First-principles data

Task: estimate the PBEsol result for Hf₀.₅Zr₀.₅O₂ (Pca2₁) ((011) layer strained biaxially by -2%, random alloy modelled by a single Hf₁₆Zr₁₆O₆₄ SQS, no domain walls, long axis as 1 and polarization direction as 3, fluorite taken as the nonpolar reference) (remark: not checked against measurements).
Answer: 33 component of the piezoelectric stress tensor e -1.51 C m⁻², 31 component of the piezoelectric stress tensor e -0.94 C m⁻², 32 component of the piezoelectric stress tensor e -1.39 C m⁻², 15 component of the piezoelectric stress tensor e -0.05 C m⁻² and 24 component of the piezoelectric stress tensor e 0.89 C m⁻²

Task: estimate the r²SCAN+rVV10 result for an unsupported (010) nanosheet comprising 6 cationic layers of m-Hf₀.₅Zr₀.₅O₂ (P21/c) (Hf/Zr in alternate layers, double-sided adsorption, 3 H₂O per side, cell area 27 Å²) (remark: not checked against measurements; some molecules are loosely bound and turn easily; sensitive to the arrangement of H).
Answer: average metal–oxygen bond distance for O bonded to 3 cations on the side with the lower vacuum level 2.10 angstrom, mean Bader charge on O atoms coordinated by 3 cations on the lower-vacuum-level face -1.31 e, average bond length of OH bonded to 1 cation on the surface with the lower vacuum level 2.05 angstrom, mean q_Bader of OH bound to 1 cation (face with lower E_vac) -0.67 e, ⟨d(OH–cation)⟩ for OH shared by 2 cations (lower-vacuum-level surface) 2.14 angstrom and average Bader charge of OH bridging 2 cations on the termination with the lower vacuum level -0.67 e

Task: estimate the ωB97M-V//r²SCAN+rVV10 result for the reaction Ru(CO)3(tmm·H)* + H2 → Ru(CO)2(tmm·H)(H2)* + CO on β-Si3N4(0001) with 6.0 OH and 6.0 NH per nm², carrying the product of O-H* + Ru(tmm)(CO)3 → O-Ru(CO)3(tmm·H)* (1.50 nm² of surface per supercell) (remark: not checked against measurements; a lower path may exist; the ligand could probably leave far faster unaided; the slab has a lower form).
Answer: surface reaction barrier starting from the adsorbed state 0.95 eV and transition-state energy relative to the separated reactants 0.86 eV

Q: What does PBE0-D3(BJ)//ωB97X-D3(BJ) give for the gas-phase dissociation CuCp(NH3) → CuCp + NH3 (remark: not checked against measurements)?
A: The bond strength (BDE, 0 K) is 1.47 eV.